We ran HSE06 on r²SCAN+rVV10 geometries on a vacuum-separated HfO₂ (001) slab containing 2 cation planes and constructed from the nonpolar orthorhombic structure (space group Pbcn) (indexed on a 4.9 × 5.7 × 5.2 Å cell, bare) (remark: not checked against measurements; the film left that phase as it relaxed, and what it became depends on the search) and found that its excess energy per surface area (mean of both faces, relative to the crystal) is 1.327 J/m², its energy relative to the bulk monoclinic (P21/c) phase is 1223.8 meV per cation and its magnitude of the difference between its faces' vacuum levels is 0.00 eV. When one Ga atom on a perfect, vacancy-free 1T-PtS₂ ML sheet (freestanding) is calculated with r²SCAN+rVV10 (remark: this method missed its lab check), the binding energy (at its deepest site, against the free atom, positive if bound) is 3.02 eV, the energy relative to the free atom (at the transition state for passing through) is 0.60 eV, the energy relative to bulk Ga (at its deepest site) is 0.01 eV and the energy relative to bulk Ga (at the transition state for passing through) is 3.63 eV. We ran RPBE + defect scattering theory on antisite Si on the Ti sublattice in titanium disilicide (TiSi₂) [Cmcm, orthorhombic] (remark: not checked against measurements) and found that its residual resistivity in the dilute limit (averaged over directions) is 40.8 μΩ cm per at.%. When Ti on Al's site in wurtzite AlN [P63mc] (in its lowest form at each charge) is calculated with HSE06 hybrid DFT (remark: not checked against measurements), the lowest principal value of the elastic dipole (positive if it expands the crystal) (charge +1, Fermi level at the valence band top) is 1.3 eV, the middle principal value of the elastic dipole (positive if it expands the crystal) (charge +1, Fermi level at the valence band top) is 1.3 eV and the highest principal value of the elastic dipole (positive if it expands the crystal) (charge +1, Fermi level at the valence band top) is 7.3 eV. When the gas-phase dissociative electron attachment e⁻ + Zr(NHMe)(OMe)3 → Zr(OMe)3 + NHMe⁻ is calculated with B2GP-PLYP-D3(BJ)//ωB97X-D3(BJ) (remark: not checked against measurements), the thermochemical threshold energy at 0 K is 3.55 eV. When a Ga atom (with a share of the trapped electrons; neighbours O at 1.86, 1.87 and 1.99 Å; nearest metal Zn at 2.34 Å; 3.66 Å from the defect) at interstitial H (charge -1; as a hydroxyl; nearest metals Zn at 2.4 Å, Zn at 2.5 Å, Zn at 2.6 Å, In at 2.6 Å and Ga at 2.8 Å) in InGaZnO₄ in the amorphous state is calculated with LAK ΔSCF on r²SCAN geometries (remark: not checked against measurements; a learned potential made the glass; it may ionize in a larger cell; metals trap two of the electrons, and in HSE06 such forms are almost never as stable as charge +1; without the cell's charged background, about 0.2 eV higher per unit of positive charge), the core-level Ga 2p binding-energy shift (relative to its element's mean in the defect-free film) is -0.78 eV. We ran r2SCAN meta-GGA on a Ga atom (neighbours O at 1.86, 1.87, 1.97 and 2.01 Å; H at 1.69 Å; nearest metal Ga at 2.94 Å; 1.69 Å from the defect) at an O vacancy holding one H (charge 0; as H on metal; the missing O was bonded to 3 Ga; nearest metals Ga at 1.6 Å, Ga at 2.0 Å, Ga at 2.1 Å, Ga at 3.3 Å and Ga at 3.4 Å) in Ga₂O₃ in the amorphous state (remark: not checked against measurements; a learned potential made the glass; this method's Ga and In couplings were 30 to 70% too small in two measured radicals; the isotropic part lacks core polarization; this form is never the stable one in HSE06) and found that its isotropic ⁶⁹Ga hyperfine coupling is 788 MHz, its principal ⁶⁹Ga hyperfine value (smallest in size) is 758 MHz, its principal ⁶⁹Ga hyperfine value (middle in size) is 760 MHz and its principal ⁶⁹Ga hyperfine value (largest in size) is 846 MHz. We ran LAK on r²SCAN geometries on an In atom (neighbours O at 2.11, 2.19, 2.19, 2.26, 2.29 and 2.35 Å; nearest metal Ga at 3.12 Å; 4.2 Å from the defect) at an O vacancy holding one H (charge 0; as H on metal; the missing O was bonded to 1 In and 2 Ga; nearest metals In at 1.7 Å, Ga at 1.8 Å, In at 2.7 Å, Ga at 2.8 Å and Ga at 3.3 Å) in amorphous In-Ga-Zn-O (In:Ga:Zn = 1:2:1) (remark: not checked against measurements; a learned potential made the glass; it may ionize in a larger cell; the isotropic part lacks core polarization; this form is never the stable one in HSE06) and found that its isotropic ¹¹⁵In hyperfine coupling is 133 MHz, its principal ¹¹⁵In hyperfine value (smallest in size) is 130 MHz, its principal ¹¹⁵In hyperfine value (middle in size) is 130 MHz and its principal ¹¹⁵In hyperfine value (largest in size) is 138 MHz. When the gas-phase dissociative ionization e⁻ + HfS → Hf + S⁺ + 2 e⁻ is calculated with ωB97M-V//ωB97X-D3(BJ) (remark: not checked against measurements; includes a large, rough spin-orbit shift; an atom's spin-orbit lowering may be too small), the thermochemical threshold energy at 0 K is 16.26 eV. When the band of the bend of SiH bonded to two Cl and Ge (the higher in wavenumber of 2 such; one mode per cell) at the reacting site after the step SiH2Cl2(g) → SiHCl2* + H* (at neighbouring atoms of two dimers in one row (bare Ge and bare Ge)) on clean Si(001)-(2×1) surface (2.4 nm² cell) is calculated with DFT (PBEsol) (remark: not checked against measurements; the product may have lower forms), the infrared intensity (per cell, field normal to the surface) is 7.7 km/mol. We ran r2SCAN meta-GGA on substitutional Pt on the Ti site in rutile titanium dioxide [P4₂/mnm, tetragonal] and found that its Bader charge of the Pt atom (defect charge +2) is 2.02 e, its Bader charge of the Pt atom (defect charge +1) is 1.91 e, its Bader charge of the Pt atom (defect charge 0) is 1.75 e, its Bader charge of the Pt atom (defect charge -1) is 1.58 e and its Bader charge of the Pt atom (defect charge -2) is 1.44 e. When the surface reaction cyclo[C(CH₂CH₃)(SiI)CHCHCHCH](ads) → cyclo[C(CH₂CH₃)(Si)CHCHCHCH](ads) + I(ads) on IrSi(011) (Si termination, b < a < c setting) is calculated with optB88-vdW//rev-vdW-DF2 (remark: the same calculation in rev-vdW-DF2 missed its lab check; the saddle has no imaginary mode on a rigid slab), the activation barrier from the adsorbed reactant is 0.13 eV. When Cp/Si-terminated TaSi₂(101̄2) (2.04 nm² cell) is calculated with optB88-vdW//rev-vdW-DF2 (remark: not checked against measurements), the mean formation energy per adsorbate (0.5 per nm², against CH4(g) and H2(g)) is 5.19 eV, the mean formation energy per adsorbate (1.0 per nm², against CH4(g) and H2(g)) is 5.21 eV, the mean formation energy per adsorbate (1.5 per nm², against CH4(g) and H2(g)) is 5.31 eV, the mean formation energy per adsorbate (2.0 per nm², against CH4(g) and H2(g)) is 5.36 eV, the mean formation energy per adsorbate (2.9 per nm², against CH4(g) and H2(g)) is 5.43 eV and the mean formation energy per adsorbate (3.4 per nm², against CH4(g) and H2(g)) is 5.46 eV. We ran r²SCAN ΔSCF on r²SCAN+rVV10 geometries on a Ta atom (in C10H31N5Ta; bonded to 5 N, and to O of the surface) of reacted Ta(NMe2)5 (turned into C10H31N5Ta (with H from the slab, on O)) on amorphous Al₂O₃ with 7.2 OH groups/nm² (coverage 0.45 per nm²) (remark: not checked against measurements; one small patch, and a learned potential made the glass; the surface is metastable, as it has a lower form; other products may be lower; less sure for a transition metal in a compound) and found that its core-level Ta 4f7/2 binding-energy shift (relative to Ta bonded to 5 N in gaseous Ta(NMe2)5) is 0.47 eV, its initial-state part of the Ta 4f7/2 shift (relative to Ta bonded to 5 N in gaseous Ta(NMe2)5) is 1.11 eV and its final-state (screening) part of the Ta 4f7/2 shift (relative to Ta bonded to 5 N in gaseous Ta(NMe2)5) is -0.64 eV. We ran rev-vdW-DF2 on CCCCC adsorbate on Ru/Si-terminated RuSi(110) in the CsCl structure and found that its net Bader charge on the adsorbate is -2.02 e, its work function change on adsorption (one adsorbate per 0.97 nm²) is 0.20 eV and its highest harmonic wavenumber of the adsorbate is 1741 cm-1. When a regular Si-Si bond near the interface of SiO2 on Si(001) (0.2 Å into the amorphous SiO2 from interface 2) is calculated with HSE06 hybrid DFT (remark: one site in one model; shallow levels aren't counted), the stable charge across the gap of Si is 0.00 e.